## hexagonal wurtzite Al0.75Y0.25N(0001) slab between the Si-terminated (111) surfaces of two NiSi2 electrodes shorted together, 8 cation planes thick, ordered alloy with zigzag chains of the rarer cation, fluorite-type NiSi2 strained to fit the film, abrupt single-domain model, at the interface that the polarization points toward
r2SCAN+rVV10 results
remark: not checked against measurements
N(film)–Si(electrode) contacts per unit interface area: 2.7 per nm²
shortest N(film)–Si(electrode) distance: 1.88 Å
average N(film)–Si(electrode) contact distance: 1.88 Å
Al(film)–Si(electrode) contacts per unit interface area: 10.7 per nm²
shortest Al(film)–Si(electrode) distance: 2.41 Å
average Al(film)–Si(electrode) contact distance: 2.59 Å

## a shorted capacitor of wurtzite Al0.75Sc0.25N (0001) between Si-ended NiSi2(111) electrodes, 8 cation planes thick, ordered alloy with zigzag chains of the rarer cation, fluorite-type NiSi2 strained to fit the film, abrupt single-domain model, at the interface that the polarization points away from
r2SCAN+rVV10 results
remark: not checked against measurements
N(film)–Si(electrode) contacts per unit interface area: 8.4 per nm²
shortest N(film)–Si(electrode) distance: 1.79 Å
average N(film)–Si(electrode) contact distance: 1.82 Å
Sc(film)–Si(electrode) contacts per unit interface area: 2.8 per nm²
shortest Sc(film)–Si(electrode) distance: 2.80 Å
average Sc(film)–Si(electrode) contact distance: 2.80 Å